Calculated properties

Q: What does r2SCAN+rVV10 give for Y2RaO2(103) surface in I4/mmm?
A: The surface energy is 0.70 J m-2.

Task: estimate the r2SCAN meta-GGA result for ZnMg3S4(110) surface in Pmn2_1.
Answer: surface energy 0.59 J m-2

Q: What does r2SCAN+rVV10 give for BeHgSe2(114) surface in I-42d?
A: The surface energy is 0.60 J m-2.

Task: estimate the r2SCAN meta-GGA result for Rh12Sr2As7(11-20) surface in P-6.
Answer: surface energy 1.42 J m-2

Q: What does r2SCAN meta-GGA give for AlNiTa(010) surface in Amm2?
A: The surface energy is 2.43 J m-2.

Q: What does r2SCAN meta-GGA give for LiKS(0001) surface in P6_3/mmc?
A: The surface energy is 0.46 J m-2.

Task: estimate the r2SCAN meta-GGA result for MnMgBi2O6(10-1) surface in P2_1/c.
Answer: surface energy 1.06 J m-2

Q: What does r2SCAN meta-GGA give for the (0001) surface of Hf6O in R-3?
A: The surface energy is 1.83 J m-2.

Q: What does r2SCAN+rVV10 give for the (010) surface of Ga4SnSe7 in Pc?
A: The surface energy is 0.35 J m-2.

Q: What does r2SCAN meta-GGA give for GaIn3N4(010) surface in Cm?
A: The surface energy is 1.48 J m-2.

Q: What does r2SCAN meta-GGA give for the (013) surface of NbRhSi in Pnma?
A: The surface energy is 2.64 J m-2.

Q: What does r2SCAN+rVV10 give for InHg8(001) surface in C2/m?
A: The surface energy is 0.47 J m-2.

Task: estimate the r2SCAN meta-GGA result for Ca4SiN4(110) surface in P2_1/c.
Answer: surface energy 1.18 J m-2

Q: What does r2SCAN meta-GGA give for AlZr3C(011) surface in Cmcm?
A: The surface energy is 1.85 J m-2.

Q: What does r2SCAN+U give for NiK2O2(001) surface in I4/mmm?
A: The surface energy is 0.25 J m-2.

Q: What does r2SCAN+rVV10 give for Th3BaAs4(10-13) surface in P6_3/mmc?
A: The surface energy is 1.27 J m-2.

Q: What does r2SCAN meta-GGA give for Ti4GeSi7(010) surface in I2_12_12_1?
A: The surface energy is 1.94 J m-2.

Q: What does r2SCAN meta-GGA give for Zn3Ag2Sm(30-31) surface in P6/mmm?
A: The surface energy is 1.19 J m-2.

Q: What does r2SCAN+U give for CrLiP2O7(110) surface in C2 (remark: may be polar)?
A: The surface energy is 1.41 J m-2.

Task: estimate the r2SCAN meta-GGA result for a (110) slab of famatinite (Cu3SbS4).
Answer: surface energy 0.34 J m-2

Q: What does r2SCAN meta-GGA give for the (001) surface of MgGa2O4 in P4122?
A: The surface energy is 1.38 J m-2.

Task: estimate the r2SCAN meta-GGA result for SrS(111) surface in Pm-3m.
Answer: surface energy 0.54 J m-2

Task: estimate the r2SCAN meta-GGA result for La4SrSi3O13(0001) surface in P6_3 (remark: may be polar).
Answer: surface energy 1.75 J m-2

Task: estimate the r2SCAN+U result for the (010) surface of YCrGeO5 in Pbam (remark: may be polar).
Answer: surface energy 1.74 J m-2